Computed values

| formula | space group | system | theory | remark | result |
|---|---|---|---|---|---|
| monoclinic HfO$_{2}$ | - | lanthanum–fluorine complex ($\mathrm{La_{Hf}}$–$\mathrm{F_{O}}$), 0 charge state, on the oxygen site with 3 hafnium neighbors between 2.04 and 2.14 Å | r²SCAN | such values missed their lab check | O 1s initial-state CLS (binding-energy scale, perfect-crystal reference) of one atom at a distance of 4.8 Å from the defect centre 0.32 eV; O 1s initial-state CLS (binding-energy scale, perfect-crystal reference) of one atom at a distance of 5.3 Å from the defect centre -0.20 eV |
| alpha-Al$_{2}$O$_{3}$ | R-3c, no. 167 | zirconium–fluorine complex ($\mathrm{Zr_{Al}}$–$\mathrm{F_{O}}$), q = -2 | r²SCAN | such values missed their lab check | oxygen 1s initial-state chemical shift in binding energy, referenced to the perfect lattice, for the atom with the 2nd highest value among 3 distinct kinds lying 3.1 Å from the centre of the defect -0.82 eV; initial-state O 1s core-level binding-energy shift relative to the perfect crystal (single atom 3.1 Å from the defect center, highest value among 3 inequivalent sites at that distance) -0.70 eV; O 1s initial-state CLS (binding-energy scale, perfect-crystal reference) of one atom at a distance of 3.2 Å from the defect centre -1.14 eV; O 1s initial-state CLS (binding-energy scale, perfect-crystal reference) of one atom at a distance of 3.4 Å from the defect centre -1.18 eV; O 1s initial-state CLS (binding-energy scale, perfect-crystal reference) of one atom at a distance of 3.5 Å from the defect centre -0.71 eV |
| monoclinic ZrO2 | P21/c | Cr on Zr's site, charge +2 | r²SCAN | such values missed their lab check; metastable, as the same atoms form a lower defect; the ground state's spin is unsure | O 1s initial-state CLS (binding-energy scale, perfect-crystal reference) of one atom at a distance of 2.9 Å from the defect centre -0.29 eV; O 1s binding energy shift from the defect-free crystal in the initial-state approximation, for one atom 3.6 Å from the defect centre (lower value of 2 site types at this distance) 0.28 eV; mean O 1s BE shift vs. defect-free bulk in the initial-state approximation (2 atoms 3.6 Å from the defect centre, higher-valued of 2 groups at this distance) 0.42 eV; O 1s initial-state CLS (binding-energy scale, perfect-crystal reference) of one atom at a distance of 4.2 Å from the defect centre 0.55 eV |